First-principles data

hydroxylated w-ZnO(0001) with a bridging OH coverage of 5.6 nm⁻², surface Zn atom (bonded to 4 O, and to F of the adsorbate; 1.2 Å below the adsorbate-free surface's top heavy atom) beside intact adsorbed BF3, adsorbed at a surface density of 0.92 × 10¹⁴ per cm² by HSE06 ΔSCF on r2SCAN+rVV10 geometries (remark: its lab check passed, but had no case like this; the slab has an unscreened polarization field; the slab's own field lowers the top's lines by roughly 0.2 eV against the substrate's; its calibration, in a metal, may not carry over; a bond of the surface opens) -> Zn 2p3/2 binding energy (referenced to the vacuum level of the adsorbate-free surface, calibrated to one measured line) 1024.61 eV